## scandium monotelluride (space group P63/mmc, #194), antimony-on-scandium substitution (Sb_Sc), 1/16 substitution
HSE06 results
N(E) within ~0.4 eV of EF: 0.492 states/eV per atom